Computed values

At the B2GP-PLYP-D3(BJ)//ωB97X-D3(BJ) level, the electron-impact fragmentation of CHF=CH gas into the cation CHFC⁺ and the atomic anion H⁻ (parent molecule: 2-fluorovinyl radical) (remark: not checked against measurements) shows a reaction threshold energy from thermochemistry at 0 K of 14.57 eV. According to PBE0-D3(BJ)//ωB97X-D3(BJ), the dissociative (e,2e) reaction of gas-phase FeI(CO)2 leading to neutral Fe(CO)2 and the I⁺ ion (remark: not checked against measurements; the double hybrid and the other functionals disagree; includes a large, rough spin-orbit shift) has a reaction threshold energy from thermochemistry at 0 K of 13.45 eV. At the PBE0-D3(BJ)//ωB97X-D3(BJ) level, the gas-phase dissociative electron attachment e⁻ + MoCp(OH)2 → MoCp(OH) + OH⁻ (remark: not checked against measurements; a ground state's spin is unsure) shows a reaction threshold energy from thermochemistry at 0 K of 1.99 eV. At the ωB97M-V//ωB97X-D3(BJ) level, the gas-phase dissociative ionization e⁻ + Ir(acac)(CO) → Ir(CO) + acac⁺ (rearranged) + 2 e⁻ (acac: acetylacetonato) (remark: not checked against measurements) shows a reaction threshold energy from thermochemistry at 0 K of 11.79 eV. According to PBE0-D3(BJ)//ωB97X-D3(BJ), the electron-induced heterolytic cleavage AlH(PH3) → Al(PH3)⁺ + H⁻ in the gas phase (remark: not checked against measurements) has a reaction threshold energy from thermochemistry at 0 K of 7.76 eV. According to ωB97M-V//ωB97X-D3(BJ), the gas-phase dissociative ionization e⁻ + HfCp → Hf + Cp⁺ + 2 e⁻ (remark: not checked against measurements; an atom's spin-orbit lowering may be too small) has a reaction threshold energy from thermochemistry at 0 K of 12.52 eV. According to r2SCAN-D4//ωB97X-D3(BJ), the electron-induced heterolytic cleavage FeI2(CO)4 → FeI(CO)4⁺ + I⁻ in the gas phase (remark: not checked against measurements) has a reaction threshold energy from thermochemistry at 0 K of 6.68 eV. At the CCSD(T)//ωB97X-D3(BJ) level, the reaction SiH(SiH3)2(g) + e⁻ → SiH3SiH(g) + SiH3⁻(g) (remark: not checked against measurements) shows a reaction threshold energy from thermochemistry at 0 K of 1.16 eV. At the r2SCAN-D4//ωB97X-D3(BJ) level, the gas-phase ion-pair formation e⁻ + Al(nBu)Cl2 → AlCl2⁻ + nBu⁺ (rearranged) + e⁻ (remark: not checked against measurements) shows a reaction threshold energy from thermochemistry at 0 K of 8.14 eV. According to PBE0-D3(BJ)//ωB97X-D3(BJ), the gas-phase ion-pair formation e⁻ + SiCl(OMe)3 → Si(OMe)3⁺ + Cl⁻ + e⁻ (remark: not checked against measurements) has a reaction threshold energy from thermochemistry at 0 K of 7.70 eV. At the B2GP-PLYP-D3(BJ)//ωB97X-D3(BJ) level, dissociative electron ionisation of isolated GeCl3(NH2) (products: GeCl3, NH2⁺, 2 e⁻) (remark: not checked against measurements) shows a reaction threshold energy from thermochemistry at 0 K of 14.63 eV. According to r2SCAN-D4//ωB97X-D3(BJ), the gas-phase ion-pair formation e⁻ + Si(NEt2)(OMe)2 → Si(OMe)2⁺ + NEt2⁻ + e⁻ (remark: not checked against measurements) has a reaction threshold energy from thermochemistry at 0 K of 9.63 eV.